Calculated properties

1. HfNbCN [P3m1], (11-20) surface, 6.2 Å film: PBEsol work function φ 3.85 eV
2. hcp Cd [P63/mmc], (0001) surface, 15.9 Å film: RPBE work function φ 3.64 eV; vs lab value: Cd (hcp, P63/mmc): work function = 4.08 eV
3. WS2, V substituting for W in a sheet, under +0.5% of biaxial strain in its plane, 25% V: SCAN work function φ 5.96 eV
4. 1T-TiSe2, nanosheet, number of layers: 4: SCAN work function φ 5.49 eV
5. hcp Zn [P63/mmc], (0001) surface, 10.2 Å film: PBE work function φ 4.22 eV; vs lab value: work function = 4.26 eV ((0001) face, photoelectric)
6. Fe2SSe [P4mm, No. 99], nanosheet, number of layers: 2: LDA (remark: doubtful) work function φ 4.57 eV
7. LuLaTe6 [Amm2, No. 38], nanosheet, layer number N = 1: optB88-vdW work function φ 5.15 eV
8. Zn3SiSe [P3m1], sheet, 1 layer: rev-vdW-DF2 (remark: doubtful) work function φ 4.69 eV
9. RuNi, (100) film, about 8 Å thick ({111} on the underlying cubic axes), with Cu for the outermost Ni: PBE work function φ 4.91 eV
10. CrO2, (001)-oriented film, ≈7 Å thick, O → Se substitution at the outermost O sites: PBEsol work function φ 4.69 eV
11. ScNbSe2Te2 [Pmn2_1, No. 31], nanosheet, layer number N = 1: optB88-vdW work function φ 5.38 eV
12. Ru3RhCo2Al6 [P2/m], (100) surface, 18.6 Å film: PBE work function φ 4.57 eV